Calculated properties

r²SCAN+rVV10 with HSE06 band edges predicts that Cu(100)/TlI(010) (remark: this method failed a lab check: a barrier's change between two metals on one substrate) has an electron barrier of 0.624 eV and a hole barrier of 1.63 eV. r²SCAN+rVV10 predicts that P21/m HfTe3(001) on Fm-3m Au(100) has a work of separation of 1.06 J/m², a shortest distance across of 2.75 Å and a contact potential of -0.320 eV. r²SCAN+rVV10 with HSE06 band edges predicts that P-6m2 NbN(10-12) on Fm-3m NiO(100) (remark: this method failed a lab check: a barrier's change between two metals on one substrate) has an electron barrier of 2.58 eV and a hole barrier of 2.05 eV. r²SCAN+rVV10 gives a film of NiAl(110) on SnSe(100) (Pnma) a shortest distance across of 2.55 Å and an interface dipole of 0.641 eV. r²SCAN+rVV10 with HSE06 band edges predicts that P-4m2 HgCdTe2(100) [zincblende (110)] on Pnma MoO3(100) has a valence offset (film less substrate) of 3.07 eV and a conduction offset (film less substrate) of 0.302 eV. r²SCAN+rVV10 predicts that a film of Sr₃SiO(100) on ZnTe(110) has a work of separation of 1.24 J/m², a shortest distance across of 2.22 Å and an interface dipole of -2.09 eV. r²SCAN+rVV10 predicts that a film of NdMg₂(110) on BaSnF₆(011̄2) has a shortest distance across of 1.92 Å and an interface dipole of 0.00173 eV. r²SCAN+rVV10 gives W(110) on LiTaO3(10−10) (lithium niobate structure) (remark: this method failed a lab check: a work of adhesion's change between two substrates) a work of separation of 1.81 J/m², a work of adhesion (at most twice the metal's surface energy) of 1.81 J/m² and a contact angle of 122 degrees. r²SCAN+rVV10 with HSE06 band edges predicts that KNdS₂(101̄4) on a Ca₄P₂O(101) substrate, lattice match 2 (remark: 4f levels left out) has a valence offset (film less substrate) of -1.80 eV and a conduction offset (film less substrate) of -0.766 eV. r²SCAN+rVV10 predicts that P42/mnm TaO2(100) on R-3 ZnTiO3(0001) has a shortest distance across of 1.95 Å and an interface dipole of 0.824 eV. r²SCAN+rVV10 gives ZnC2O4 (P21/c) a density of 3.62 g/cm³, an energy above competing phases of 85 meV/atom and a cohesive energy of 5.44 eV/atom. r²SCAN+rVV10 with HSE06 band edges predicts that InSb(110) on a Cu₃NbSe₄(110) substrate has a valence offset (film less substrate) of 0.939 eV and a conduction offset (film less substrate) of -1.12 eV. r²SCAN+rVV10 predicts that a film of Ag(100) on ZnF₂(110) (remark: this method failed a lab check: work of separation) has a work of separation of 0.633 J/m². r²SCAN+rVV10 gives a film of BaZnOS(010) on BaSnO₃(100), lattice match 3 a work of separation of 0.703 J/m², a shortest distance across of 2.61 Å and an interface dipole of 0.413 eV. r²SCAN+rVV10 with HSE06 band edges gives TeO₂(100) on an Ag₂BaSnSe₄(001) substrate a valence offset (film less substrate) of -2.69 eV and a conduction offset (film less substrate) of 0.563 eV. r²SCAN+rVV10 predicts that a film of VN(100) on SrMg₂N₂(101̄1) has a shortest distance across of 1.78 Å and an interface dipole of 1.69 eV. r²SCAN+rVV10 with HSE06 band edges gives MoSi₂(110)/AlInP₂(100) [zincblende (110)] (remark: this method failed a lab check: a barrier's change between two metals on one substrate) an electron barrier of 1.02 eV and a hole barrier of 1.17 eV. r²SCAN+rVV10 with HSE06 band edges predicts that CsF(100) on a PbSe(100) substrate has a valence offset (film less substrate) of -4.03 eV and a conduction offset (film less substrate) of 3.01 eV. r²SCAN+rVV10 predicts that the Ni(111)/Zr-ended SrZrO₃(010) interface has a spacing of 1.84 Å. r2SCAN predicts that La2Ni16Ga (R3m) has a shear modulus of 70 GPa and a Young's modulus of 181 GPa. r²SCAN+rVV10 predicts that P213 CoSi(100) on Pbam PbZrO3(001) has a shortest distance across of 1.73 Å and an interface dipole of 1.49 eV. r²SCAN+rVV10 predicts that a film of Li₃P(0001) on Cu₂CdGeS₄(010) has a work of separation of 0.681 J/m², a shortest distance across of 2.12 Å and an interface dipole of -1.89 eV. HSE06 + spin-orbit coupling predicts that an AlSb0.6875As0.3125/AlSb0.3125As0.6875 heterostructure (substrate: AlSb0.6875As0.3125(001)) has an electron barrier from the first layer into the second of -0.262 eV, a hole barrier from the first layer into the second of 0.134 eV, a computed first layer's gap of 1.50 eV and a computed second layer's gap of 1.37 eV. r²SCAN+rVV10 gives a film of Ag(110) on NbAs₂(201̄), lattice match 4 a work of separation of 1.76 J/m², a shortest distance across of 2.44 Å and a contact potential of -0.810 eV. r²SCAN+rVV10 with HSE06 band edges predicts that Ag(110)/Te₃SeO₈(001) (remark: this method failed a lab check: a barrier's change between two metals on one substrate) has an electron barrier of 0.658 eV and a hole barrier of 3.26 eV. r²SCAN+rVV10 with HSE06 band edges gives TiS₂(0001) on a MgTe(101̄0) substrate a valence offset (film less substrate) of 0.398 eV and a conduction offset (film less substrate) of -2.10 eV. r2SCAN predicts that TiN on InP(110) has an interface energy of 1.97 J/m². HSE06 + spin-orbit coupling gives a Cd₀.₇₅Zn₀.₂₅Se/Zn₀.₁₂₅Cd₀.₅Mg₀.₃₇₅S₀.₉₃₇₅Se₀.₀₆₂₅ heterostructure (substrate: InP(001)) an electron barrier from the first layer into the second of 0.451 eV, a hole barrier from the first layer into the second of 0.771 eV, a computed first layer's gap of 1.51 eV and a computed second layer's gap of 2.73 eV. r²SCAN+rVV10 predicts that P-421c Pd4Se(100) on Pmc21 InGaN2(010) [wurtzite (10-10)], fit 2 (remark: this method failed a lab check: work of separation) has a work of separation of 2.70 J/m². r²SCAN+rVV10 with HSE06 band edges predicts that P63/mmc Tl(0001) on P21/c ZrO2(110), fit 2 (remark: this method failed a lab check: a barrier's change between two metals on one substrate) has an electron barrier of 1.50 eV and a hole barrier of 3.70 eV. r2SCAN predicts that FeGa3 (P42/mnm) has a computed least direct gap of 0.89 eV. r²SCAN+rVV10 with HSE06 band edges gives Ni₃P(110)/MgPSe₃(0001) (remark: this method failed a lab check: a barrier's change between two metals on one substrate) an electron barrier of 1.04 eV and a hole barrier of 1.97 eV.